Relaxed structures from a DFT study of one Si atom on free-standing monolayer h-BN with a four-atom hole (one N and its three neighbours) whose 6 rim atoms each carry one H

They can include metastable forms, forms that only their symmetry keeps from distorting, and reference structures, such as a clean host or a free molecule. Many lattices were held, and may come from another functional. Learned potentials proposed many of the starting structures, and made any amorphous part.

A sheet (33 B, 6 H, 35 N and 1 Si atoms), relaxed in r2SCAN+rVV10:
75
Lattice="14.9898 0 0 -7.4949 12.9816 0 0 0 14" pbc="T T F"
H 2.196 0.165 5.512
H 1.122 1.649 6.145
H 8.018 11.152 6.247
N -4.93 12.87 6.42
N -6.122 10.652 6.466
B -4.93 11.407 6.642
N 3.745 2.208 6.859
B 2.552 2.962 6.939
H 13.755 1.253 7.036
N 1.254 2.206 6.984
B 8.757 9.326 6.999
B 4.988 2.901 7.063
N 2.499 4.378 7.093
N 4.995 4.355 7.112
B 3.759 5.091 7.141
B 3.63 0.734 7.204
N -1.253 2.251 7.185
B -0.025 2.944 7.204
N -3.749 10.794 7.15
N 6.222 2.176 7.279
N 7.483 4.335 7.34
B 1.25 5.084 7.281
B 6.242 5.067 7.251
N 3.744 6.525 7.254
N 6.241 6.511 7.301
B 2.493 7.237 7.349
B 4.996 7.242 7.312
B 7.489 7.231 7.315
N 9.997 8.632 7.252
N 7.491 8.68 7.264
B -3.751 9.357 7.297
B -2.523 11.564 7.333
N 4.94 0.013 7.357
B 6.188 0.728 7.38
B 7.471 2.889 7.386
N 0.004 4.356 7.378
B 8.732 5.05 7.411
N 1.242 6.513 7.372
N 8.735 6.493 7.364
B 9.987 7.203 7.4
N 2.483 8.67 7.446
N 4.991 8.677 7.425
N 7.453 0.013 7.487
N 8.722 2.171 7.532
B 12.474 2.89 7.47
N 9.983 4.326 7.512
N 12.486 4.333 7.531
B 11.23 5.049 7.541
B -1.26 5.064 7.483
N -1.257 6.5 7.514
N 11.234 6.489 7.521
B -2.51 7.215 7.512
B -0.011 7.229 7.467
N -2.509 8.653 7.465
N -0.017 8.667 7.495
B -1.268 9.39 7.477
B 1.231 9.391 7.502
B 3.734 9.388 7.504
B 6.247 9.399 7.498
N -1.279 10.83 7.457
B -0.033 11.554 7.511
B 8.707 0.727 7.557
B 9.98 2.881 7.574
N 1.218 10.829 7.556
B 2.466 11.545 7.637
N 9.955 0.006 7.671
N 11.241 2.157 7.659
N 3.712 10.816 7.651
B 11.207 0.714 7.838
N 6.187 10.791 7.833
B 4.949 11.513 7.901
H 7.036 11.311 8.035
Si 1.692 0.501 8.098
N 4.878 12.92 8.157
H 13.213 0.39 8.488

A sheet (33 B, 6 H, 35 N and 1 Si atoms), relaxed in r2SCAN+rVV10:
75
Lattice="14.9898 0 0 -7.4949 12.9816 0 0 0 14" pbc="T T F"
H 1.263 1.35 5.831
H 13.697 1.306 6.018
N -0.004 4.419 6.154
B 1.255 5.09 6.283
N 1.264 6.522 6.327
N 1.224 2.195 6.396
N 2.497 4.338 6.446
B -1.251 5.085 6.355
N -1.254 6.518 6.378
B 0.005 7.232 6.359
N 0.008 8.668 6.426
N -1.214 2.174 6.541
B 2.519 2.904 6.507
B 0.005 3.029 6.464
B -2.496 7.221 6.533
B 2.51 7.226 6.491
N -2.49 8.655 6.55
B -1.242 9.382 6.494
B 1.257 9.384 6.529
N -1.231 10.822 6.534
N 5.017 0.002 6.628
N 7.509 0.007 6.622
B 6.26 0.726 6.629
N 3.742 2.167 6.647
N -2.479 4.327 6.596
B 3.753 5.057 6.562
N 3.755 6.496 6.58
N 2.504 8.659 6.587
N 1.256 10.823 6.603
B -2.475 11.537 6.62
B 0.013 11.546 6.573
B 8.755 0.723 6.743
N 6.254 2.17 6.681
B 5.002 2.889 6.655
B 7.506 2.888 6.743
B 12.49 2.892 6.706
N 4.999 4.331 6.654
B 11.256 5.051 6.693
N -3.738 6.491 6.666
B -3.735 9.364 6.686
N -3.704 10.797 6.7
B 3.766 0.712 6.758
N 8.758 2.167 6.785
B 10.011 2.882 6.824
N 7.503 4.329 6.779
N 10.01 4.325 6.782
B 6.252 5.052 6.752
B 8.754 5.051 6.802
N 6.249 6.491 6.835
N 8.75 6.493 6.849
B 4.998 7.21 6.77
B 10.003 7.21 6.79
N -4.986 8.647 6.825
B 3.736 9.362 6.836
B 2.491 11.533 6.812
N 11.273 2.155 6.904
B 7.497 7.219 6.93
N 4.984 8.64 6.926
N -6.164 10.79 6.906
H 7.975 11.326 6.858
B -4.935 11.507 6.866
N 2.497 12.978 6.863
B 8.75 9.369 6.957
N 3.71 10.791 6.981
N -4.9 12.92 6.98
B 11.232 0.702 7.102
N 7.489 8.658 7.099
H 1.747 0.364 7.341
B 6.21 9.34 7.256
B 4.894 11.475 7.428
N 4.861 12.903 7.516
N 6.069 10.699 7.704
H 13.213 0.371 7.829
Si 0.097 1.927 8.169
H 6.838 11.16 8.169

A sheet (33 B, 6 H, 35 N and 1 Si atoms, net moment 2 μB), relaxed in r2SCAN+rVV10:
75
Lattice="14.9898 0 0 -7.4949 12.9816 0 0 0 14" pbc="T T F"
H 1.269 1.336 5.079
H 13.716 1.272 5.395
N 1.259 2.301 5.368
N -1.254 2.261 5.592
B 0.001 2.953 5.574
B 2.512 2.925 5.694
N 0.008 4.371 5.832
N 3.746 2.178 5.872
B 12.501 2.9 5.95
N 2.515 4.36 5.86
B 1.262 5.079 5.884
N 5.012 0.013 6.014
N 7.508 0.016 6.013
B 6.261 0.738 5.994
N 6.255 2.181 6.014
B 5.002 2.902 5.963
N -2.489 4.345 6.041
N 5.01 4.346 6.022
B -1.242 5.071 5.977
B 3.761 5.071 6
N 1.262 6.515 5.989
B 0.01 7.23 6.032
B 0.013 11.554 6.034
B 3.767 0.743 6.066
B 8.755 0.735 6.106
N 8.759 2.178 6.136
B 7.507 2.901 6.103
N -1.24 6.51 6.061
N 3.762 6.51 6.102
B 2.511 7.229 6.072
N 0.009 8.67 6.054
N 2.507 8.668 6.135
B -1.238 9.389 6.094
B 1.259 9.39 6.083
N -1.233 10.831 6.051
N 1.257 10.831 6.081
B -2.472 11.554 6.106
N 9.994 0.011 6.226
N 11.273 2.164 6.19
B 10.016 2.892 6.17
N 7.506 4.343 6.176
N 10.007 4.338 6.188
B 6.257 5.065 6.167
B 8.756 5.061 6.246
B 11.257 5.059 6.172
N -3.734 6.501 6.247
B -2.486 7.223 6.172
N -2.486 8.665 6.186
B 2.496 11.551 6.226
N 6.257 6.506 6.309
B 5.005 7.225 6.268
B -3.725 9.379 6.317
B 3.744 9.381 6.318
N -3.706 10.82 6.27
B 11.233 0.731 6.422
N 8.753 6.505 6.374
B 10.01 7.214 6.373
N 4.996 8.66 6.416
N 3.724 10.819 6.396
N -4.916 12.969 6.361
B 7.501 7.227 6.457
N -4.976 8.657 6.469
B -4.903 11.558 6.496
H 7.989 11.284 6.575
H 1.766 0.494 6.681
N 7.496 8.671 6.683
B 8.773 9.347 6.683
B 6.208 9.364 6.771
N -6.132 10.819 6.828
B 4.905 11.519 6.828
N 4.874 12.952 6.867
H 13.189 0.469 7.18
N 6.072 10.747 7.152
H 6.731 11.142 7.823
Si -6.026 11.034 8.921

A sheet (33 B, 6 H, 35 N and 1 Si atoms), relaxed in r2SCAN+rVV10:
75
Lattice="14.9898 0 0 -7.4949 12.9816 0 0 0 14" pbc="T T F"
H 1.276 1.414 5.346
H 13.582 1.55 5.323
N 1.277 2.377 5.646
B 0.038 2.967 6.035
N -1.227 2.18 6.102
B 2.532 2.943 6.074
N 3.755 2.176 6.244
N 5.013 -0.001 6.419
B 3.758 0.729 6.408
B 6.257 0.723 6.44
B 5.01 2.893 6.392
N 2.532 4.359 6.362
N 6.262 2.168 6.453
N 0.027 4.325 6.494
N 5.025 4.338 6.496
B 1.278 5.059 6.497
B 3.779 5.064 6.522
H 7.979 11.299 6.527
B -2.472 11.536 6.542
N 0.01 12.977 6.511
B 8.74 0.722 6.618
N 8.762 2.16 6.613
B 7.513 2.888 6.568
N -3.702 10.799 6.627
N -1.225 10.81 6.586
B -4.943 11.524 6.633
B 0.014 11.535 6.588
N -4.933 12.952 6.598
B 10.024 2.873 6.724
N 7.522 4.329 6.66
B 6.274 5.053 6.656
N 1.277 6.492 6.652
N 3.776 6.499 6.689
B 0.021 7.201 6.704
B 2.523 7.212 6.707
N -2.469 8.639 6.743
N 0.022 8.646 6.696
B -3.716 9.361 6.739
B -1.229 9.366 6.675
B 1.265 9.368 6.724
N -6.159 10.784 6.675
N 1.262 10.812 6.698
N 11.257 2.125 6.82
N 10.026 4.313 6.804
B -1.23 5.024 6.751
B 8.778 5.042 6.78
N -1.219 6.474 6.763
N 6.27 6.494 6.818
B -2.468 7.193 6.81
B 5.021 7.213 6.827
N 2.52 8.656 6.784
B 2.49 11.533 6.844
N 2.48 12.971 6.81
H 1.704 0.437 6.869
N -2.443 4.295 6.931
B 11.3 5.011 6.888
N -3.711 6.468 6.875
N 8.768 6.488 6.871
B 7.52 7.218 6.915
B 10.03 7.195 6.882
N -4.966 8.641 6.856
B 3.759 9.371 6.935
B 8.774 9.371 6.869
B 11.163 0.744 7.046
B 12.602 2.793 6.988
N 5.009 8.655 6.993
N 7.51 8.671 7.044
N 3.742 10.825 7.025
B 6.248 9.365 7.21
B 4.939 11.511 7.409
N 6.131 10.772 7.579
N 12.361 0.036 7.675
Si 13.904 1.374 7.903
H 6.933 11.269 7.947
H 12.132 0.09 8.677

A sheet (33 B, 6 H, 35 N and 1 Si atoms), relaxed in r2SCAN+rVV10:
75
Lattice="14.9898 0 0 -7.4949 12.9816 0 0 0 14" pbc="T T F"
H 8.169 11.178 5.182
N -6.052 10.713 5.637
H 12.974 0.429 5.721
H 1.795 0.447 5.761
B 8.788 9.332 6.023
B -4.892 11.486 5.986
N -4.864 12.92 6.01
N 7.506 8.638 6.144
N 6.159 10.773 6.243
B 7.497 7.196 6.348
N -4.975 8.626 6.33
B 6.239 9.342 6.253
N 4.989 8.624 6.425
B -3.723 9.347 6.443
N -3.698 10.783 6.38
H 7.001 11.294 6.443
B 3.769 0.686 6.47
N 6.245 6.466 6.465
N 8.744 6.471 6.451
B 4.991 7.181 6.503
B 9.995 7.196 6.477
B 4.961 11.492 6.463
N 5.009 12.976 6.514
B 6.243 5.022 6.605
B 8.739 5.032 6.612
N 11.241 6.486 6.644
N -2.485 8.636 6.643
B 3.751 9.352 6.629
B -2.473 11.514 6.604
N -2.479 12.956 6.644
N 3.712 2.119 6.731
B 4.981 2.849 6.74
N 4.987 4.296 6.701
N 7.493 4.303 6.656
N 9.99 4.319 6.74
B 3.74 5.017 6.734
N 3.744 6.459 6.654
B -2.497 7.202 6.71
B 2.502 7.189 6.745
N 2.507 8.63 6.749
B -1.237 9.36 6.748
N 3.74 10.8 6.706
B 6.262 0.695 6.801
N 6.24 2.14 6.778
B 7.5 2.859 6.789
B 11.225 5.056 6.769
N -1.247 6.486 6.847
N 1.251 6.468 6.848
B 0.008 7.202 6.84
N 0.012 8.639 6.815
B 1.263 9.364 6.825
N -1.234 10.798 6.772
N 8.751 2.148 6.918
B 9.999 2.874 6.888
N 2.486 4.294 6.885
B 1.248 5.03 6.944
N 1.261 10.802 6.901
B 0.012 11.523 6.887
B 2.505 11.543 6.941
N 0.017 12.963 6.927
B 8.781 0.695 7.025
B 2.479 2.847 6.957
N -2.514 4.358 6.979
B -1.26 5.063 6.989
N 11.258 2.188 7.05
N -0.016 4.325 7.108
B 12.414 2.957 7.235
N 2.527 12.958 7.16
B 11.344 0.701 7.288
N 1.208 2.203 7.293
B -0.009 2.918 7.389
H 1.196 1.223 7.555
N 13.65 2.29 7.844
Si 13.216 0.354 8.298
H -1.395 2.618 8.818

A sheet (33 B, 6 H, 35 N and 1 Si atoms, net moment 2 μB), relaxed in r2SCAN+rVV10:
75
Lattice="14.9898 0 0 -7.4949 12.9816 0 0 0 14" pbc="T T F"
Si 2.952 0.224 4.895
H 8.072 11.184 6.47
N -6.128 10.741 6.914
H 1.722 0.468 7.045
N -4.885 12.961 6.996
B -4.925 11.482 7.077
B 8.76 9.343 7.277
N -3.721 10.797 7.43
B 3.781 0.732 7.51
N 10 8.634 7.488
N 7.496 8.653 7.451
B -3.738 9.353 7.519
H 13.283 0.453 7.633
B 7.491 7.205 7.587
B 9.99 7.198 7.647
N 4.985 8.635 7.641
B 6.237 9.358 7.616
B -2.487 11.527 7.591
N -2.494 12.972 7.647
N 3.737 6.473 7.718
N 6.241 6.479 7.664
N 8.738 6.48 7.663
B 4.986 7.195 7.658
N -2.499 8.641 7.669
N 2.486 8.637 7.749
B -1.252 9.364 7.714
B 3.734 9.355 7.735
N -1.252 10.808 7.716
B 6.245 0.712 7.799
N 3.717 2.134 7.838
N 6.235 2.152 7.829
B 4.98 2.867 7.828
N 4.985 4.31 7.811
N 7.487 4.318 7.816
B 3.736 5.033 7.797
B 6.237 5.037 7.76
B 8.737 5.04 7.804
N 1.241 6.481 7.819
N 11.235 6.483 7.775
B -2.505 7.202 7.766
B -0.007 7.203 7.811
B 2.489 7.197 7.752
N -0.007 8.644 7.764
B 1.241 9.364 7.779
N 1.236 10.806 7.826
N 3.716 10.793 7.809
N 6.177 10.775 7.79
B -0.007 11.53 7.812
B 4.959 11.512 7.808
N 4.934 12.937 7.827
B 7.488 2.876 7.869
N 2.489 4.316 7.915
N 9.984 4.322 7.936
B 1.242 5.046 7.939
B 11.232 5.047 7.923
N -1.258 6.487 7.856
B 2.481 11.528 7.869
N -0.008 12.972 7.875
B 8.735 0.713 7.952
B 11.231 0.717 8.001
N 8.739 2.157 7.954
B 9.992 2.879 8.023
B -1.26 5.057 8.018
H 7.039 11.267 7.956
N 2.485 12.972 7.976
B 2.49 2.881 8.062
N -0.007 4.346 8.097
N 12.478 4.34 8.08
N 11.246 2.16 8.163
B 12.475 2.918 8.33
N 1.256 2.253 8.464
B -0.004 2.951 8.451
N -1.262 2.323 8.721
H 1.282 1.306 8.812
H 13.712 1.391 9.105

A sheet (33 B, 6 H, 35 N and 1 Si atoms, net moment 2 μB), relaxed in r2SCAN+rVV10:
75
Lattice="14.9898 0 0 -7.4949 12.9816 0 0 0 14" pbc="T T F"
H 1.242 1.455 5.14
H 13.693 1.276 5.726
N 1.247 2.324 5.651
B -0.017 2.952 5.95
N -1.27 2.259 5.955
B 2.501 2.915 6.06
N 3.735 2.154 6.225
N -0.005 4.347 6.305
N 2.499 4.334 6.321
B 4.993 2.878 6.384
B 12.49 2.881 6.371
B 1.247 5.056 6.384
H 7.925 11.268 6.385
H 1.673 0.473 6.536
B 3.769 0.739 6.487
B 6.252 0.715 6.531
N 6.242 2.156 6.49
N 4.996 4.319 6.459
N 12.49 4.321 6.501
B -1.254 5.048 6.469
B 3.746 5.044 6.474
N 1.246 6.486 6.548
N -6.193 10.771 6.482
N -2.499 12.979 6.541
N 11.268 2.138 6.63
N 8.749 2.152 6.627
B 7.498 2.875 6.571
B 10.008 2.865 6.627
N 7.494 4.316 6.6
N 9.996 4.311 6.621
B 6.244 5.039 6.596
B 8.744 5.036 6.65
B 11.243 5.036 6.619
N -1.252 6.484 6.592
N 3.743 6.479 6.618
B -0.004 7.204 6.603
B 2.493 7.201 6.636
B -4.984 11.491 6.627
B -2.495 11.531 6.632
N 0 12.973 6.599
B 8.747 0.71 6.651
N 6.241 6.478 6.727
N 8.739 6.48 6.72
N 11.241 6.477 6.687
B -2.501 7.199 6.66
B 4.989 7.198 6.742
B 9.991 7.196 6.728
N -2.5 8.64 6.678
N -0.006 8.645 6.665
N 2.488 8.638 6.739
N 9.991 8.638 6.729
B -3.747 9.355 6.684
B -1.253 9.366 6.67
B 1.242 9.364 6.71
B 8.736 9.354 6.715
N -3.735 10.799 6.656
N -1.252 10.811 6.656
N 1.24 10.807 6.719
B -0.002 11.531 6.655
N -4.964 12.957 6.744
B 7.488 7.206 6.791
B 2.486 11.526 6.816
N 2.494 12.969 6.771
B 11.24 0.708 6.887
N 4.981 8.631 6.899
N 7.484 8.654 6.908
B 3.731 9.354 6.875
N 3.718 10.793 6.956
B 6.22 9.346 7.112
B 4.935 11.501 7.272
N 4.907 12.935 7.275
H 13.239 0.457 7.535
N 6.123 10.729 7.499
H 6.929 11.188 7.902
Si 2.268 0.165 8.86

A sheet (33 B, 6 H, 35 N and 1 Si atoms, net moment 2 μB), relaxed in r2SCAN+rVV10:
75
Lattice="14.9898 0 0 -7.4949 12.9816 0 0 0 14" pbc="T T F"
H 13.726 1.241 5.685
N -1.268 2.249 5.738
H 1.267 1.267 5.904
B -0.048 2.942 5.962
N -0.005 4.365 6.018
B 12.479 2.891 6.07
N -2.504 4.337 6.118
B -1.262 5.069 6.066
B 1.251 5.064 6.146
N -1.249 6.502 6.117
B 0.005 7.218 6.144
N 7.51 0.001 6.224
B 6.262 0.722 6.244
N 1.201 2.225 6.236
N 2.502 4.336 6.244
N 1.257 6.498 6.175
B -2.498 7.213 6.2
N -2.488 8.648 6.201
N 0.01 8.656 6.165
B -1.239 9.373 6.168
N -1.228 10.815 6.171
B -2.472 11.531 6.232
B 0.016 11.539 6.209
N -2.476 12.978 6.244
B 8.757 0.721 6.319
N 6.252 2.165 6.317
N 8.755 2.164 6.35
B 2.515 2.907 6.301
B 10.01 2.879 6.341
N 9.998 4.325 6.321
B 3.756 5.055 6.329
B 11.242 5.052 6.253
N -3.745 6.492 6.289
B 2.505 7.215 6.29
N 2.503 8.652 6.34
B -3.735 9.358 6.305
B 1.258 9.376 6.253
N -3.704 10.793 6.296
N 1.26 10.817 6.271
B 3.778 0.706 6.436
N 3.741 2.158 6.375
N 11.268 2.151 6.352
B 5.001 2.884 6.351
B 7.504 2.885 6.354
N 4.999 4.327 6.374
N 7.5 4.327 6.409
B 6.252 5.05 6.436
B 8.749 5.05 6.402
N 3.753 6.492 6.358
B 9.999 7.209 6.416
B 2.498 11.536 6.44
N 2.503 12.979 6.433
N 6.249 6.49 6.53
N 8.746 6.493 6.477
B 4.999 7.211 6.5
N -4.987 8.646 6.453
B 3.74 9.367 6.539
N -6.16 10.788 6.542
H 7.978 11.319 6.48
B -4.931 11.499 6.498
B 11.239 0.719 6.615
B 7.497 7.22 6.592
N 4.988 8.644 6.632
B 8.752 9.366 6.595
N 3.724 10.805 6.625
N -4.892 12.91 6.668
N 7.492 8.662 6.757
B 6.217 9.352 6.923
B 4.914 11.508 7.037
N 4.884 12.945 7.065
H 1.869 0.309 7.267
N 6.082 10.727 7.339
H 13.187 0.462 7.423
H 6.855 11.181 7.801
Si 0.724 2.018 8.315

A sheet (33 B, 6 H, 35 N and 1 Si atoms, net moment 2 μB), relaxed in r2SCAN+rVV10:
75
Lattice="14.9898 0 0 -7.4949 12.9816 0 0 0 14" pbc="T T F"
H 1.25 1.3 5.497
N 1.249 2.295 5.663
B 2.515 2.919 5.97
B 0.045 2.947 6.053
N 0.007 4.372 6.148
N 2.514 4.357 6.099
B 1.266 5.082 6.135
H 13.75 1.234 6.22
N 3.741 2.173 6.181
N 1.258 6.513 6.23
N 5.007 0.009 6.339
B 6.255 0.73 6.332
B 5 2.894 6.271
N 5.009 4.339 6.306
B -1.241 5.065 6.348
B 3.762 5.065 6.255
B 0.004 7.224 6.306
B 2.508 7.224 6.327
N 0.001 8.663 6.337
N 7.505 0.009 6.366
B 3.758 0.737 6.402
N 6.254 2.174 6.351
N -1.246 6.501 6.371
N 3.758 6.502 6.358
N 2.498 8.658 6.42
B -1.248 9.382 6.389
B 1.251 9.381 6.382
N -1.241 10.824 6.37
N 1.25 10.822 6.414
B -2.486 11.547 6.42
B 0.006 11.546 6.37
B 8.751 0.724 6.493
N -1.172 2.217 6.466
N 8.759 2.168 6.538
B 7.505 2.891 6.463
N -2.483 4.329 6.502
N 7.505 4.333 6.519
B 6.254 5.056 6.473
B -2.494 7.218 6.483
N -2.494 8.657 6.472
N -3.72 10.816 6.543
B 10.012 2.881 6.631
B 12.499 2.898 6.598
N 10.008 4.326 6.613
B 8.752 5.053 6.606
B 11.252 5.054 6.58
N -3.739 6.494 6.585
N 6.251 6.495 6.606
B 4.999 7.214 6.555
B -3.741 9.377 6.575
B 3.734 9.362 6.641
B 2.487 11.534 6.597
N 2.493 12.979 6.631
N 11.275 2.151 6.745
N 8.748 6.497 6.684
B 7.494 7.223 6.746
B 10 7.217 6.675
N 4.982 8.641 6.735
N -4.99 8.657 6.715
H 7.953 11.321 6.68
B -4.955 11.54 6.683
N -4.919 12.968 6.705
B 8.746 9.38 6.824
N -6.175 10.808 6.771
N 3.711 10.795 6.769
B 11.216 0.7 6.921
N 7.485 8.663 6.939
H 1.762 0.478 7.052
B 6.201 9.339 7.087
B 4.882 11.472 7.255
N 4.837 12.899 7.367
N 6.052 10.694 7.549
H 13.081 0.375 7.892
H 6.817 11.141 8.032
Si -0.487 2.115 8.503
